{"compound": "CdS₂Zn", "space_group": "P4̄m2", "method": "CHGNet 0.3.0 (machine-learned potential)", "remark": "without LO-TO splitting", "highest-frequency Γ mode without LO–TO splitting [cm^-1]": 264}
{"compound": "germanium telluride", "system": "two-dimensional (2D) nanosheet, biaxial strain ε_∥ = -1%", "method": "DFT (PBEsol)", "ionisation energy [eV]": 3.9}